Simulation summary

YRh2GaGe (space group P4/nmm); GGA-PBEsol; lowest optical phonon at the zone centre (negative if imaginary): 56.88 cm⁻¹
triclinic C3H3N7O3 (space group P-1), +1.6% biaxial strain parallel to (100); PET-MAD-S 1.6+D3(BJ) (machine-learned potential); energy relative to the unstrained cell: 0.409 meV/atom; mean in-plane stress, positive in tension: 0.355 GPa
PbRuO3 (space group Pnma), at 2 GPa; GGA-PBEsol; lattice constant a: 5.529 Å; lattice constant b: 7.687 Å; lattice constant c: 5.623 Å; density: 9.902 g/cm³; mean distance to the nearest neighbour: 2.081 Å; shortest distance from Pb to its first shell of neighbours: 2.477 Å
tetragonal NbRu4Ta3 (space group I4/mmm), +0.8% uniaxial deformation along [110]; vdW-DF3-opt2; density of states within about 0.2 eV of the Fermi level: 0.854 states/eV per atom